RbYOTe (Pmm2), -1.5% biaxial strain in the (001) plane by GGA-PBEsol -> atomic volume 32.3 Å³/atom